[HSE06] O vacancy near the a-Al2O3/c-In2O3(001) (bixbyite) interface, within a-Al2O3, 4.0 Å beyond interface 1, first shell of 3 Al (remark: one site in one model; one charge is only metastable; this method missed its lab check; includes rebonding): vertical level above valence band of bixbyite In2O3 (charge 0 to +1) = 1.45 eV, relaxation energy after the vertical transition from charge 0 to +1 = 1.61 eV, configuration-coordinate difference ΔQ between the +1 and 0 charge states = 3.5 amu^½ Å